DFT results

MgZnSn$_2$As$_4$ (#82) / r2SCAN+SOC / valence split off energy 0.30 eV / valence spin splitting 1 meV / valence spin splitting coefficient α 0.10 eV Å / conduction spin splitting 0.00 meV / conduction spin splitting coefficient α 0.09 eV Å
BaCaZnAs$_2$ (#36) / r2SCAN+SOC / valence split off energy 0.26 eV / valence spin splitting 8 meV / valence spin splitting coefficient α 0.38 eV Å / conduction spin splitting 0.00 meV / conduction spin splitting coefficient α 0.05 eV Å
CaY$_2$Te$_4$ (#74) / r2SCAN+SOC / valence split off energy 0.88 eV / valence spin splitting 0.00 meV / valence spin splitting coefficient α 0.00 eV Å / conduction spin splitting 0.00 meV / conduction spin splitting coefficient α 0.00 eV Å
KNaPdF$_6$ (#149) / r2SCAN+SOC / valence split off energy 0.21 eV / valence spin splitting 2 meV / conduction spin splitting 6 meV
Tl$_3$MgIn$_3$Br$_8$ (#166) / r2SCAN+SOC / valence split off energy 0.059 eV / valence spin splitting 0.00 meV / valence spin splitting coefficient α 0.00 eV Å / conduction spin splitting 0.00 meV / conduction spin splitting coefficient α 0.00 eV Å
NbMnCoAl (#216) / r2SCAN+SOC / valence split off energy 0.046 eV / valence spin splitting 0.00 meV / valence spin splitting coefficient α 0.07 eV Å / conduction spin splitting 0.00 meV / conduction spin splitting coefficient α 0.07 eV Å
chalcopyrite AgGaTe$_2$ / r2SCAN+SOC / valence split off energy 0.68 eV / valence spin splitting 14 meV / valence spin splitting coefficient α 0.44 eV Å / conduction spin splitting 0.00 meV / conduction spin splitting coefficient α 0.12 eV Å
RbAt (#225) / r2SCAN+SOC / valence split off energy 3.01 eV / valence spin splitting 0.00 meV / valence spin splitting coefficient α 0.00 eV Å / conduction spin splitting 0.00 meV / conduction spin splitting coefficient α 0.00 eV Å
BaAg2Se2 (P-3m1) / r2SCAN+SOC / valence split off energy 0.21 eV / valence spin splitting 0.00 meV / valence spin splitting coefficient α 0.00 eV Å / conduction spin splitting 0.00 meV / conduction spin splitting coefficient α 0.00 eV Å
IrTh6Cl15 (Im-3m, No. 229) / r2SCAN+SOC / valence split off energy 0.11 eV / valence spin splitting 0.00 meV / valence spin splitting coefficient α 0.00 eV Å / conduction spin splitting 0.00 meV / conduction spin splitting coefficient α 0.00 eV Å
wurtzite InP (P63mc) / r2SCAN+SOC / valence split off energy 0.093 eV / valence spin splitting 0.00 meV / conduction spin splitting 0.00 meV / conduction spin splitting coefficient α 0.06 eV Å
LiRaAs (P63/mmc) / r2SCAN+SOC / valence split off energy 0.35 eV / valence spin splitting 0.00 meV / valence spin splitting coefficient α 0.00 eV Å / conduction spin splitting 0.00 meV / conduction spin splitting coefficient α 0.00 eV Å
FrLiZnTe$_2$ (#119) / r2SCAN+SOC / valence split off energy 0.92 eV / valence spin splitting 0.00 meV / valence spin splitting coefficient α 0.06 eV Å / conduction spin splitting 1 meV / conduction spin splitting coefficient α 0.18 eV Å
Li$_3$Sc$_2$AlS$_6$ (#12) / r2SCAN+SOC / valence split off energy 0.094 eV / valence spin splitting 0.00 meV / valence spin splitting coefficient α 0.00 eV Å / conduction spin splitting 0.00 meV / conduction spin splitting coefficient α 0.00 eV Å
GaAl$_2$As$_3$ (#9) / r2SCAN+SOC / valence split off energy 0.30 eV / valence spin splitting 0.00 meV / conduction spin splitting 0.00 meV
Sr$_4$As$_2$O (#139) / r2SCAN+SOC / valence split off energy 0.24 eV / valence spin splitting 0.00 meV / valence spin splitting coefficient α 0.00 eV Å / conduction spin splitting 0.00 meV / conduction spin splitting coefficient α 0.00 eV Å